Q: What does r2SCAN give for trigonal YMn2C2 (space group P-3m1)?
A: The net magnetic moment μ is 0.0 μB/atom.

Q: What does r2SCAN give for orthorhombic PtGe4 (space group Ccce)?
A: The net magnetic moment μ is 0.0 μB/atom.